Q: What does rVV10 give for a vanadium-for-Cr substitution in Ti2CrIr (Fm-3m, cubic) (doped with 25% vanadium)?
A: The N(E) within ~0.4 eV of E_F is 0.969 states/eV per atom, the spin polarization P close to the Fermi level is -33.70 %, the net spin magnetic moment per cell is 3.27 μ_B and the largest local spin magnetic moment μ_spin is 1.282 μ_B.

Q: What does GGA-PBEsol give for Y_Ca (site 2 of 3) in SrCa6Mg2 (P4/mmm, tetragonal) (1/24 substitution)?
A: The N(E) within ~0.4 eV of E_F is 1.170 states/eV per atom.

Q: What does rVV10 give for W_i⁰ in NbWS2Se2 (P3m1, trigonal) (calculated in a cell of 48 atoms)?
A: The N(E) within ~0.4 eV of E_F is 0.478 states/eV per atom.

Q: What does LDA give for Mn2AlGaGe2 (Imma, orthorhombic)?
A: The N(E) within ~0.4 eV of E_F is 0.625 states/eV per atom, the spin polarization P close to the Fermi level is -41.69 % and the largest local spin magnetic moment μ_spin is 1.426 μ_B.

Task: estimate the BEEF-vdW result for Hg_Mg in MgLa2Cu4Si3 (P-4m2, tetragonal) (1/4 substitution).
Answer: N(E) within ~0.4 eV of E_F 0.448 states/eV per atom

Q: What does r2SCAN+rVV10 give for v_Ge⁰ (site 2 of 4) in Ge4Bi3InTe10 (Pm, monoclinic) (calculated in a cell of 36 atoms)?
A: The N(E) within ~0.4 eV of E_F is 0.268 states/eV per atom.

Task: estimate the rVV10 result for TiBr2I (Ama2, orthorhombic).
Answer: N(E) within ~0.4 eV of E_F 1.064 states/eV per atom, spin polarization P close to the Fermi level 17.91 % and largest local spin magnetic moment μ_spin 0.118 μ_B

Task: estimate the HISS result for LaIrPtGa2 (Cmme, orthorhombic).
Answer: N(E) within ~0.4 eV of E_F 0.370 states/eV per atom

Task: estimate the rev-vdW-DF2 result for Bi_Nb in HfNbTe4 (P-3m1, trigonal) (1/4 substitution).
Answer: N(E) within ~0.4 eV of E_F 0.424 states/eV per atom

Task: estimate the SG4 result for Si_O (6-fold site) in T′-phase lanthanum cuprate (1/20 substitution) (remark: doubtful: the cell's symmetry or starting geometry may have kept it from a lower structure).
Answer: N(E) within ~0.4 eV of E_F 0.161 states/eV per atom

Q: What does r²SCAN give for Fe substituting for Co (site 2 of 2) in RhCo2Ni3Al6 (Amm2) (1 in 4)?
A: The N(E) within ~0.4 eV of E_F is 0.442 states/eV per atom.

Q: What does GGA-PBEsol give for Ta_Nb in A15 Nb3Ir (1/24 substitution)?
A: The N(E) within ~0.4 eV of E_F is 0.755 states/eV per atom.

Task: estimate the HSE06 result for Mg_Ti (site 2 of 2) in Ta5Ti3C8 (C222, orthorhombic) (1/6 substitution).
Answer: N(E) within ~0.4 eV of E_F 0.215 states/eV per atom

Task: estimate the r2SCAN+SOC result for Ta_Nb in HfNbCS (P-6m2, hexagonal) (1/8 substitution).
Answer: N(E) within ~0.4 eV of E_F 0.330 states/eV per atom

Task: estimate the GGA-PBEsol result for Pt3In7 (Im-3m, cubic).
Answer: N(E) within ~0.4 eV of E_F 0.246 states/eV per atom

Q: What does r²SCAN give for v_Zn⁰ (site 1 of 3) in Ca2Zn4InGa3 (P-4m2, tetragonal) (calculated in a cell of 30 atoms)?
A: The N(E) within ~0.4 eV of E_F is 0.353 states/eV per atom.

Task: estimate the BEEF-vdW result for I_Te in Zr3Te2 (I4/mmm, tetragonal) (1/10 substitution).
Answer: N(E) within ~0.4 eV of E_F 0.737 states/eV per atom

Task: estimate the SG4 result for a neutral Ru-on-Al antisite in WRu2Al (Fm-3m) (32-atom cell).
Answer: N(E) within ~0.4 eV of E_F 0.805 states/eV per atom

Task: estimate the GGA-PBEsol result for Bi_Cd⁰ (site 2 of 2) in CdBiSb (P1, triclinic) (calculated in a cell of 36 atoms).
Answer: N(E) within ~0.4 eV of E_F 0.422 states/eV per atom

Q: What does r2SCAN+SOC give for α-Sn (Fd-3m)?
A: The N(E) within ~0.4 eV of E_F is 0.055 states/eV per atom.

Task: estimate the HSE06 result for Ce substituting for Ti in TiS (P63/mmc) (1 in 18).
Answer: N(E) within ~0.4 eV of E_F 0.449 states/eV per atom

Task: estimate the GGA-PBEsol result for N_i⁰ in HfTi5V2N4 (Pm, monoclinic) (calculated in a cell of 36 atoms).
Answer: N(E) within ~0.4 eV of E_F 0.549 states/eV per atom

Task: estimate the r²SCAN result for TaNiSi (R-3m, rhombohedral).
Answer: N(E) within ~0.4 eV of E_F 0.504 states/eV per atom

Task: estimate the GGA-PBEsol result for Pb_Ga in Mn2Fe4Ga2C (P4/mmm, tetragonal) (doped with 25% lead).
Answer: N(E) within ~0.4 eV of E_F 0.772 states/eV per atom, spin polarization P close to the Fermi level -37.85 %, net spin magnetic moment per cell 23.28 μ_B and largest local spin magnetic moment μ_spin 2.299 μ_B

Task: estimate the GGA-PBEsol result for paramontroseite vanadium dioxide.
Answer: N(E) within ~0.4 eV of E_F 0.512 states/eV per atom, spin polarization P close to the Fermi level 86.07 % and largest local spin magnetic moment μ_spin 0.840 μ_B

Task: estimate the r²SCAN result for La2Ag3Zn4In (P-4m2, tetragonal).
Answer: N(E) within ~0.4 eV of E_F 0.650 states/eV per atom

Task: estimate the HSE06 result for K_Sr in SrCa2ZnN (Pmmm, orthorhombic) (1/6 substitution).
Answer: N(E) within ~0.4 eV of E_F 0.533 states/eV per atom

Task: estimate the HSE03 result for Zr9Mo3PdRh5 (P-31m, trigonal) (near pair).
Answer: N(E) within ~0.4 eV of E_F 0.501 states/eV per atom

Q: What does r2SCAN+D3(BJ)+SOC give for C_S (6-fold site) in Nb3S4 (P63/m, hexagonal) (1/16 substitution)?
A: The N(E) within ~0.4 eV of E_F is 0.388 states/eV per atom.

Q: What does HSE06 give for a neutral V interstitial in MgInVCl6 (P312) (27-atom cell)?
A: The N(E) within ~0.4 eV of E_F is 0.107 states/eV per atom, the spin polarization P close to the Fermi level is 95.38 %, the net spin magnetic moment per cell is 11 μ_B and the largest local spin magnetic moment μ_spin is 2.505 μ_B.

Task: estimate the GGA-PBEsol result for Hf2Mn3Fe (R-3m, rhombohedral).
Answer: N(E) within ~0.4 eV of E_F 1.112 states/eV per atom, spin polarization P close to the Fermi level 11.54 % and largest local spin magnetic moment μ_spin 1.511 μ_B

Q: What does r²SCAN give for Ta3TiV6Cu2 (R3m)?
A: The N(E) within ~0.4 eV of E_F is 1.102 states/eV per atom and the mixing enthalpy with respect to R-3m Ti2V3Cu and R-3m Ta2V3Cu is 2.563 meV/atom.